Simulation summary

theta-phase CuAl2, (112)[1-10] symmetric tilt GB, Mo on Al site, one solute atom per 0.83 nm² by DFT (PBEsol) (remark: not checked against measurements) -> segregation energy at the most stable site, relative to a substitutional site in bulk CuAl2 (negative = favorable segregation) -0.76 eV
Ti substituting for Al at the coincidence interface of Al-terminated θ-CuAl2(001) with two sheets of graphene, one solute atom per 1.08 nm², matched at 3:20 surface cells, rotated by 15°, graphene strained by 3.5% and -0.4% by r2SCAN+rVV10 (remark: not checked against measurements; an idealized interface, with no sites tried inside the graphene) -> segregation energy at the most stable site, relative to a substitutional site in bulk CuAl2 (negative = favorable segregation) 0.10 eV